α-quartz SiO₂, pair made of the F interstitial and a N-on-O substitution (Fᵢ–N_O), charge -1, spin 1/2, about C1 symmetry, nucleus: O with 2 Si at 1.60 to 1.63 Å, 2.74 Å from the atom with the most spin by PBEsol on HSE06 geometries => isotropic ¹⁷O hyperfine coupling a 0.57 MHz, axial ¹⁷O hyperfine coupling b (A∥ = a + 2b) -1.81 MHz, quadrupole coupling eQVzz/h of ¹⁷O -4.97 MHz, net spin on the atom (in its Voronoi cell) 0.010 electrons